Calculated properties

According to r2SCAN on HSE06 geometries, Al on Ga's site next to interstitial N in wurtzite GaN (P63mc) (charge 0, spin 1/2, about C1 symmetry, nucleus: N with 1 N at 1.36 Å, 2 Ga at 1.89 to 1.95 Å and 1 Al at 2.15 Å, part of the defect, 1.36 Å from the atom with the most spin) (remark: in a test radical the isotropic part was over 25% off the all-electron value) has an isotropic ¹⁴N hyperfine coupling a of 15.8 MHz and an axial ¹⁴N hyperfine coupling b (A∥ = a + 2b) of 14.7 MHz.
According to ωB97X-D3(BJ), gaseous PFBr⁻ (singlet, anion of: bromofluorophosphorus) has a zero-point energy of 0.077 eV.
According to GGA-PBEsol, Sn-doped CaTiO3 perovskite (2 Sn replacing Ti per 8 f.u.) (single stress-free SQS, space group P21, pseudocubic axes a ≤ b ≤ c, single-domain response at 0 K and constant strain) (remark: the same calculation in r2SCAN+rVV10 missed its lab check; a very soft mode makes the permittivity uncertain along one axis; functionals disagree over twofold along one direction; r2SCAN+rVV10 overestimates undoped CaTiO3's permittivity) has a lowest principal static permittivity of 104, a middle principal static permittivity of 109 and a highest principal static permittivity of 1210.
At the r²SCAN level, an O atom (bonded to 1 Ga and 3 Zn at 1.82 to 2.03 Å) in a-In–Ga–Zn–O with cation ratio In:Ga:Zn = 2:2:1 (undefected host, quenched structure no. 4) (remark: such values missed their lab check; a learned potential made the glass) shows a quadrupole coupling C_Q of ¹⁷O of -2.98 MHz and a field-gradient asymmetry η of 0.77.
At the HSE level, Na_i diffusion in cubic Y2O3 (Ia-3, No. 206) (path: the lowest for long-range travel, charge +1) (remark: a rival form or path lies close; not checked against measurements) shows a lowest principal value of the saddle's elastic dipole less the ground state's orientation average (positive if it expands the crystal) of -3.2 eV, a middle principal value of the saddle's elastic dipole less the ground state's orientation average (positive if it expands the crystal) of 6.5 eV and a highest principal value of the saddle's elastic dipole less the ground state's orientation average (positive if it expands the crystal) of 7.4 eV.
At the HSE06 on r2SCAN geometries level, an O atom (bonded to 1 In and 2 Zn; 2.83 Å from the defect) at interstitial H (charge -1; as H on metal; nearest metals Zn at 1.6 Å, Zn at 1.7 Å, In at 2.3 Å, Ga at 3.3 Å and Zn at 3.5 Å) in amorphous InGaZnO4 of low density (5.53 g/cm³) (remark: such values missed their lab check; a learned potential made the glass; usually not the lowest form at this charge) shows a quadrupole coupling C_Q of ¹⁷O of 4.48 MHz.
At the PBE0-D3(BJ)//ωB97X-D3(BJ) level, gaseous SiH2FBr (name: bromofluorosilane) shows a vertical ionization energy of 11.04 eV and an adiabatic ionization energy of 10.77 eV.
At the r2SCAN+rVV10 level, a 4-atom W cluster on bare Si(100), with buckled dimers (p(2×2)) (lowest form found, unreacted with the surface) (remark: this method missed its lab check; may include a change of the surface itself; an atom lies within the surface; a much lower form may have been missed; rests on an intact structure that is metastable against reacting with the surface; the flat form isn't level) shows a binding energy per atom against isolated adatoms (positive if bound) of 0.71 eV and an energy to detach one atom as an isolated adatom of 1.53 eV.